First-principles data

At the r2SCAN level, BaSrMn$_2$Sn$_2$Sb$_2$ (space group Amm2) shows a net magnetic moment of 1.05 μB/atom.
At the r2SCAN level, CaC2-type SrC$_2$ (+2.4% (110) biaxial strain) shows an energy relative to the unstrained cell of 9.248 meV/atom and a mean in-plane stress, positive in tension of 3.087 GPa.
According to HSE06, Ra$_2$ZnTeO$_6$ (space group Fm$\bar{3}$m) has a calculated band gap of 2.38 eV.
According to r2SCAN+rVV10, PdNiP (space group P$\bar{6}$2m) (constrained to the PdNiAs lattice) has a density of states within about 0.2 eV of the Fermi level of 0.654 states/eV per atom.
At the PET-OMat-S+D3(BJ) (machine-learned potential) level, InGa$_5$Sb$_5$As (space group P3m1) shows a bulk modulus of 49 GPa.
According to optB88-vdW, OsPdAs (space group F$\bar{4}$3m) has a formation energy of 0.31 eV/atom.
At the PET-OMat-S (machine-learned potential) level, NaIrTe2 (space group P63/mmc) shows a volume of 26.6 Å³/atom.
According to MACE-MPA-0 (machine-learned potential), MnAgAu$_2$S$_4$ (space group I$\bar{4}$2m) has a volume of 21.7 Å³/atom.
According to HISS, LaScNi$_2$Sn$_2$ (space group P$\bar{3}$m1) (remark: without LO-TO splitting) has a highest zone-center phonon frequency of 242 cm-1.
According to HSEsol, Pt$_2$In (space group P$\bar{1}$) has a volume of 16.2 Å³/atom.
According to rSCAN, Pb2SSe (space group P-4m2) has a volume of 37.8 Å³/atom.
At the WC level, RbCsSc$_2$S$_4$ (space group P$\bar{6}$m2) shows a mean electron effective mass of 0.58 m_e.
At the HSE06 level, CdZn$_4$O$_2$Te$_3$ (space group R3m) shows a formation energy of -0.63 eV/atom.
At the PET-OMat-S+D3(BJ) (machine-learned potential) level, BeZn3S4 (space group I-42m) shows a lowest optical phonon at the zone centre (negative if imaginary) of 98.46 cm⁻¹, a mean lattice thermal conductivity at 300 K of 18.63 W/(m K), a lattice thermal conductivity across the c axis at 300 K of 19.03 W/(m K), a lattice thermal conductivity along the c axis at 300 K of 17.83 W/(m K) and a mean lattice thermal conductivity at 300 K with a single isotope of each element of 19.92 W/(m K).
According to MACE-MPA-0 (machine-learned potential), Ge$_4$Si (space group R3m) has a formation energy of 0.01 eV/atom.
According to PET-MAD-S 1.6 (machine-learned potential), Ti4InMgC2 (space group P-6m2) has a shear modulus (Hill average) of 77.40 GPa, a Young's modulus (Hill average) of 187.8 GPa, an elastic constant C11 of 237.3 GPa, an elastic constant C12 of 51.52 GPa, an elastic constant C13 of 50.46 GPa and an elastic constant C33 of 203.7 GPa.
At the PBEsol level, Y2Sc2AlN5 (space group Immm) shows an elastic Debye temperature of 715.1 K.
According to BEEF-vdW, Mg$_4$Au$_2$In (space group R$\bar{3}$m) has a density of states within about 0.2 eV of the Fermi level of 0.358 states/eV per atom.
At the mBEEF level, Y$_4$ZnSi$_3$ (space group P4/mmm) (constrained to the Y$_4$ZnGa$_3$ lattice) shows a density of states within about 0.2 eV of the Fermi level of 0.725 states/eV per atom.
According to PBEsol+DMFT, Ti$_2$RuPtGa$_2$ (space group P$\bar{6}$m2) has a largest lasting moment of a d shell in the paramagnet of 0.194 μB, a largest instantaneous moment of a d shell of 1.591 μB and a mass enhancement of the quasiparticles of 1.193.
According to HSE06, BaNi$_2$Si$_2$N (space group I4/mmm) (remark: without LO-TO splitting) has a highest zone-center phonon frequency of 915 cm-1.
According to PBEsol, Li$_2$CdPbO$_4$ (space group I$\bar{4}$2m) has an elastic constant C33 of 41.90 GPa, an elastic constant C44 of 31.54 GPa, a Poisson's ratio (Hill average) of 0.334, a longitudinal speed of sound in a polycrystal of 3.602 km/s, a transverse speed of sound in a polycrystal of 1.798 km/s and an elastic Debye temperature of 257.9 K.
According to PET-MAD-S 1.6 (machine-learned potential), InGa$_4$P$_2$Bi$_3$ (space group R3m) has a bulk modulus of 50 GPa.
At the PBEsol level, WPtGe (space group P4/nmm) (remark: doubtful) shows a Drude plasma energy (along c) of 2.487 eV.